Calculated properties

Calculations on a neutral missing O atom in Ti4C3O (Cmmm, No. 65) (supercell size: 32 atoms, reference: pure elements) with SevenNet-l3i5 (machine-learned potential) yield an E_form of 4.47 eV.
With DFT-PBEsol, we obtain for a neutral missing In atom (next to 5 Pd and 3 Pt) in PtPd3In4 (R-3m, No. 166) (supercell size: 32 atoms, reference: pure elements) (remark: doubtful) an E_form of 1.45 eV.
With DFT-PBEsol, we obtain for a neutral missing Ti atom (site 1 of 3) in Hf2Ti3Al2C3 (R3m, No. 160) (supercell size: 40 atoms, reference: pure elements) an E_form of 6.08 eV.
With DFT (r2SCAN), we obtain for a neutral O interstitial in Sr2ScNbO6 (C2/m) (30-atom cell, from the pure elements) an E_form of 1.10 eV.
With hybrid DFT (HSE06), we obtain for a neutral missing Y atom in D03 Mg3Y (in the yttrium-rich limit, using a cell of 32 atoms) (remark: doubtful: it includes the strain energy of another functional's geometry) an E_form of 0.51 eV.
With MACE-MPA-0 (machine-learned potential), we obtain for a neutral V vacancy in ZrV4Mo (F-43m) (24-atom cell, from the pure elements) an E_form of 2.18 eV.
Calculations on a neutral Ga-on-Al antisite (site 3 of 3) in In3Ga2Al3P8 (Pm) (32-atom cell, from the pure elements) with r2SCAN+D3(BJ)-ATM yield an E_form of 0.44 eV.
With OFR2, we obtain for a neutral Cd vacancy (site 1 of 2) in Mg2Cd3S5 (Imm2) (30-atom cell, from the pure elements) (remark: doubtful: it includes the strain energy of another functional's geometry) an E_form of 4.44 eV.
With r2SCAN+rVV10, we obtain for a neutral missing Ni atom (site 1 of 4) in Zr3Ni8Al (Cm, No. 8) (supercell size: 36 atoms, reference: pure elements) (remark: doubtful: it includes the strain energy of another functional's geometry) an E_form of 1.87 eV.
With DFT (r2SCAN), we obtain for a neutral Ga vacancy (site 2 of 3) in InGa5Sb6 (R3) (24-atom cell, from the pure elements) an E_form of 2.33 eV.
Calculations on a neutral missing Ni atom (next to 4 Co, 4 Mn and 4 Ni) in Mn2Co3Ni3 (P4mm, No. 99) (supercell size: 32 atoms, reference: pure elements) with PET-OMat-S (machine-learned potential) yield an E_form of 1.90 eV.
Calculations on a neutral missing Ta atom (site 6 of 7) in Ta7NbN4 (P3m1, No. 156) (supercell size: 48 atoms, reference: pure elements) with r2SCAN+SOC (remark: doubtful: it includes the strain energy of another functional's geometry) yield an E_form of 2.25 eV.